First-principles data

Q: What does PBE give for Li5Zn (P-62m)?
A: The DOS within ~0.4 eV of EF is 0.411 states/eV per atom, the isotropic shear modulus μ (Hill approximation) is 8.72 GPa, the aggregate Young's modulus Y (VRH) is 22.82 GPa, the highest Γ-point phonon frequency of the simulation cell is 369.2 1/cm, the orientationally averaged unscreened plasma frequency is 5.779 eV and the free-carrier plasma energy in the ab plane is 5.448 eV.

Q: What does WC give for a germanium-on-silicon substitution (GeSi) in TiSi (Cmmm) (25% Ge substitution)?
A: The DOS within ~0.4 eV of EF is 0.647 states/eV per atom.

Task: estimate the r2SCAN result for TaW2 (Fmmm) ((001) biaxial strain ε = -1.2% (a {110} plane of the underlying cubic structure)).
Answer: DOS within ~0.4 eV of EF 0.464 states/eV per atom

Q: What does PBE give for the (100) surface of white tin (Sn) (d_slab = 8.9 Å)?
A: The DOS within ~0.4 eV of EF is 0.597 states/eV per atom.

Q: What does PBEsol give for HfGe2 (Cmcm)?
A: The DOS within ~0.4 eV of EF is 0.288 states/eV per atom.

Q: What does PBE give for Pt3PdSi4 (Pmc21)?
A: The DOS within ~0.4 eV of EF is 0.260 states/eV per atom.

Q: What does PBE give for a neutral Ti vacancy in HfTiSi4 (Amm2) (under -2.4% of biaxial strain in the (010) plane (on the ordered crystal's own axes), 30-atom cell)?
A: The DOS within ~0.4 eV of EF is 0.260 states/eV per atom.

Task: estimate the PBE result for neutral silicon on the platinum site (SiPt) in MnP-type PtSi (supercell size: 32 atoms).
Answer: DOS within ~0.4 eV of EF 0.281 states/eV per atom

Q: What does LDA give for a neutral Sn vacancy (site 1 of 3) in Sn3Ge5 (R3m) (32-atom cell)?
A: The DOS within ~0.4 eV of EF is 0.250 states/eV per atom.

Task: estimate the PBE result for ordered Ta0.5Nb0.5N (Pmm2) ((010) biaxial strain ε = -1% (a {11-20} plane of the underlying hexagonal structure)).
Answer: DOS within ~0.4 eV of EF 0.092 states/eV per atom

Task: estimate the PBEsol result for Cu substituting for Ni in MoNiP (P-62m) (1 in 9).
Answer: DOS within ~0.4 eV of EF 0.658 states/eV per atom

Task: estimate the PBEsol result for an aluminum-on-silicon substitution (AlSi) (next to 4 Si) in ordered Si0.5Sn0.5 (P3m1) (substituted fraction x = 1/12).
Answer: DOS within ~0.4 eV of EF 0.131 states/eV per atom

Task: estimate the PBE result for a cobalt-on-nickel substitution (CoNi) in CrB-type NiB (substituted fraction x = 1/12).
Answer: DOS within ~0.4 eV of EF 0.320 states/eV per atom

Task: estimate the PBEsol result for a neutral nitrogen-site vacancy (VN) in rock-salt ScN (supercell size: 32 atoms).
Answer: DOS within ~0.4 eV of EF 0.150 states/eV per atom

Task: estimate the MS2 result for VGeH (P-6m2).
Answer: DOS within ~0.4 eV of EF 0.405 states/eV per atom

Q: What does PBEsol give for Ta2VC3 (I4/mmm)?
A: The DOS within ~0.4 eV of EF is 0.416 states/eV per atom.

Task: estimate the PBE result for a neutral Si-on-Sb antisite (next to 1 Si and 3 Zn) in ZnSiSb2 (R3m) (28-atom cell).
Answer: DOS within ~0.4 eV of EF 0.251 states/eV per atom

Q: What does LDA give for Hf2Ti2NbC3N2 (Imm2)?
A: The DOS within ~0.4 eV of EF is 0.313 states/eV per atom.

Task: estimate the RPBE result for F substituting for O (next to 1 Mg and 3 Mo) in Mg2Mo3O8 (P63mc) (1 in 16) (remark: doubtful: the cells may differ in a second way, such as a distortion that only some of them made, so their differences needn't come from the stated change).
Answer: DOS within ~0.4 eV of EF 0.185 states/eV per atom

Q: What does PBEsol give for Sc substituting for Zr in Hf3Zr2N5 (C2/m) (1 in 6)?
A: The DOS within ~0.4 eV of EF is 0.300 states/eV per atom.

Task: estimate the PBEsol result for a bismuth-on-titanium substitution (BiTi) in HfZrTi2N4 (P-1) (substituted fraction x = 1/8).
Answer: DOS within ~0.4 eV of EF 0.378 states/eV per atom

Task: estimate the PBE result for a zinc-on-silver substitution (ZnAg) (site 2 of 3) in Ag5In3 (P-3m1) (substituted fraction x = 1/20).
Answer: DOS within ~0.4 eV of EF 0.339 states/eV per atom

Q: What does LDA give for Hg substituting for Al (site 3 of 3) in D023 ZrAl3 (I4/mmm) (16.7% Hg)?
A: The DOS within ~0.4 eV of EF is 0.332 states/eV per atom.

Q: What does PBEsol give for cubic Laves phase Au2Bi (remark: doubtful)?
A: The DOS within ~0.4 eV of EF is 0.216 states/eV per atom.